Simulation summary

monoclinic BiRuCa2O6 (space group No. 12)
functional: DFT-PBEsol
D(E) averaged from about 0.2 eV below to about 0.2 eV above E_F: 0.264 states/eV per atom
spin polarisation in the vicinity of the Fermi level: -30.63 %
largest local magnetic moment (spin contribution): 1.803 Bohr magnetons

orthorhombic TlCu3S6 (space group No. 65)
functional: DFT-PBEsol
D(E) averaged from about 0.2 eV below to about 0.2 eV above E_F: 0.746 states/eV per atom

Sc4FeAl3 (space group P4/mmm), +1.6% biaxial strain in the (001) plane
functional: DFT-r2SCAN
D(E) averaged from about 0.2 eV below to about 0.2 eV above E_F: 0.314 states/eV per atom
average of the two in-plane principal stresses (tension taken as positive): 1.651 GPa

tetragonal Al5RhTa (space group No. 123)
functional: DFT-PBEsol
D(E) averaged from about 0.2 eV below to about 0.2 eV above E_F: 0.462 states/eV per atom
arithmetic mean of the Voigt and Reuss shear moduli: 67.51 GPa
Hill Young's modulus E_H: 173.8 GPa
stiffness matrix element C11: 227.6 GPa
stiffness matrix element C12: 71.22 GPa
stiffness matrix element C13: 96.86 GPa

cubic Ti3Ta5 (space group No. 229)
functional: DFT-r2SCAN
D(E) averaged from about 0.2 eV below to about 0.2 eV above E_F: 1.695 states/eV per atom

rhombohedral Pb5Pt2 (space group No. 166), on the lattice of Pt2Sn5
functional: r2SCAN+rVV10
D(E) averaged from about 0.2 eV below to about 0.2 eV above E_F: 0.397 states/eV per atom

rhombohedral AgInS2 (silver indium sulfide) (space group No. 166)
functional: vdW-DF2
D(E) averaged from about 0.2 eV below to about 0.2 eV above E_F: 0.171 states/eV per atom
avg. Fermi velocity v_F: 2.607 10⁵ m/s

orthorhombic AlYC (space group No. 63)
functional: DFT-r2SCAN
D(E) averaged from about 0.2 eV below to about 0.2 eV above E_F: 0.125 states/eV per atom

TaW3Cu2 (space group Cmmm), -1.5% uniaxial strain along [010]
functional: HISS
D(E) averaged from about 0.2 eV below to about 0.2 eV above E_F: 0.514 states/eV per atom
strain-induced change in total energy: 2.609 meV per atom
axial stress under uniaxial loading (tensile positive): -4.212 GPa

ZrTiSe3Te (space group Cm), at 3 GPa
functional: DFT (LDA)
D(E) averaged from about 0.2 eV below to about 0.2 eV above E_F: 0.247 states/eV per atom

cubic SnIrRuMg (space group No. 216)
functional: optB88-vdW
D(E) averaged from about 0.2 eV below to about 0.2 eV above E_F: 0.377 states/eV per atom
avg. Fermi velocity v_F: 6.861 10⁵ m/s

orthorhombic NiZr3Ge2Si2 (space group No. 25), at 20 GPa
functional: vdW-DF2
D(E) averaged from about 0.2 eV below to about 0.2 eV above E_F: 0.373 states/eV per atom

orthorhombic PdSi2 (space group No. 58)
functional: DFT (LDA)
D(E) averaged from about 0.2 eV below to about 0.2 eV above E_F: 0.304 states/eV per atom

cubic RhRbCs2O6 (space group No. 225)
functional: DFT (LDA)
remark: doubtful: the average over energy may be far from the value at the Fermi level itself, and can even change the other way
D(E) averaged from about 0.2 eV below to about 0.2 eV above E_F: 1.531 states/eV per atom

PdAu3Sn6 (space group P3m1), -1.6% biaxial strain in the (0001) plane
functional: TASK
remark: doubtful: the average over energy may be far from the value at the Fermi level itself, and can even change the other way
D(E) averaged from about 0.2 eV below to about 0.2 eV above E_F: 0.374 states/eV per atom

rhombohedral TiSrH4 (space group No. 166), at 2 GPa
functional: r2SCAN+SOC
D(E) averaged from about 0.2 eV below to about 0.2 eV above E_F: 0.322 states/eV per atom

tetragonal Pt3ReY2Si4 (space group No. 115), +4.5% biaxial strain in the (001) plane, other dimensions held
functional: HISS
D(E) averaged from about 0.2 eV below to about 0.2 eV above E_F: 0.282 states/eV per atom
strain-induced change in total energy: 79.76 meV per atom
average of the two in-plane principal stresses (tension taken as positive): 15.19 GPa

orthorhombic FeNi3 (space group No. 59), -3% biaxial strain in the (001) plane
functional: DFT-r2SCAN
D(E) averaged from about 0.2 eV below to about 0.2 eV above E_F: 0.632 states/eV per atom
spin polarisation in the vicinity of the Fermi level: -58.19 %
largest local magnetic moment (spin contribution): 3.017 Bohr magnetons
measured: unstrained FeNi3 (phase not stated): ordered moment 2.97 μB (for Fe, ordered alloy, order about 0.9 assumed, neutron diffraction)

cubic Ag7Ir (space group No. 225), on the lattice of IrPd7
functional: DFT-PBEsol
D(E) averaged from about 0.2 eV below to about 0.2 eV above E_F: 0.398 states/eV per atom
arithmetic mean of the Voigt and Reuss shear moduli: 62.73 GPa
Hill Young's modulus E_H: 174.2 GPa
stiffness matrix element C11: 299.0 GPa
stiffness matrix element C12: 239.6 GPa
stiffness matrix element C44: 102.9 GPa

monoclinic Au3Ag5 (space group No. 10)
functional: DFT-PBEsol
D(E) averaged from about 0.2 eV below to about 0.2 eV above E_F: 0.255 states/eV per atom
arithmetic mean of the Voigt and Reuss shear moduli: 34.92 GPa
Hill Young's modulus E_H: 96.67 GPa
VRH Poisson's ratio: 0.384
polycrystalline P-wave velocity: 3.644 km/s
v_t (polycrystal): 1.579 km/s

tetragonal AuNb (space group No. 123), -1% biaxial strain in the (001) plane
functional: optB88-vdW
D(E) averaged from about 0.2 eV below to about 0.2 eV above E_F: 0.910 states/eV per atom
avg. Fermi velocity v_F: 5.259 10⁵ m/s
average of the two in-plane principal stresses (tension taken as positive): -1.426 GPa

α-titanium, +4.5% shear strain between [0001] and [11-20]
functional: DFT-r2SCAN
remark: doubtful: the average over energy may be far from the value at the Fermi level itself, and can even change the other way
D(E) averaged from about 0.2 eV below to about 0.2 eV above E_F: 0.967 states/eV per atom

CuAl4Sb4Te (space group Cm)
functional: DFT-HSE06
D(E) averaged from about 0.2 eV below to about 0.2 eV above E_F: 0.227 states/eV per atom

trigonal IrSr6O (space group No. 162), +1.6% uniaxial strain along [0001], other dimensions held
functional: DFT-r2SCAN
D(E) averaged from about 0.2 eV below to about 0.2 eV above E_F: 0.634 states/eV per atom
strain-induced change in total energy: 2.033 meV per atom
axial stress under uniaxial loading (tensile positive): 0.969 GPa

tetragonal NiLaAs2 (space group No. 129), +2% biaxial strain in the (001) plane, other dimensions held
functional: SCAN+rVV10
D(E) averaged from about 0.2 eV below to about 0.2 eV above E_F: 0.689 states/eV per atom

tetragonal Sn4AlLi3La2 (space group No. 115)
functional: SCAN
D(E) averaged from about 0.2 eV below to about 0.2 eV above E_F: 0.116 states/eV per atom

tetragonal Al4Cu5Ta (space group No. 123), on the lattice of TaCo5Al4
functional: DFT-PBEsol
D(E) averaged from about 0.2 eV below to about 0.2 eV above E_F: 0.255 states/eV per atom

orthorhombic Zn2LaGeP (space group No. 63)
functional: v2-sregTM
D(E) averaged from about 0.2 eV below to about 0.2 eV above E_F: 0.233 states/eV per atom

tetragonal Ag8Ta (space group No. 139)
functional: DFT-PBEsol
D(E) averaged from about 0.2 eV below to about 0.2 eV above E_F: 0.613 states/eV per atom

orthorhombic Ni4PtPdB2 (space group No. 38), +1.6% biaxial strain in the (001) plane, other dimensions held
functional: DFT-HSE06
remark: doubtful: it relaxed to a cell whose proportions differ from the given one's by over 8%
D(E) averaged from about 0.2 eV below to about 0.2 eV above E_F: 0.333 states/eV per atom
strain-induced change in total energy: 7.910 meV per atom
average of the two in-plane principal stresses (tension taken as positive): 7.258 GPa

orthorhombic Ti4CN (space group No. 65)
functional: DFT-PBEsol
D(E) averaged from about 0.2 eV below to about 0.2 eV above E_F: 0.569 states/eV per atom

BaFeN3 (space group Pmc21)
functional: DFT-HSE06
D(E) averaged from about 0.2 eV below to about 0.2 eV above E_F: 0.130 states/eV per atom